{"formula": "MgLa₂MnO₆(112̄0) surface", "sg": "R3̄", "case": "d_slab = 8.2 Å", "xc": "HSE06", "electron affinity [eV]": 3.81}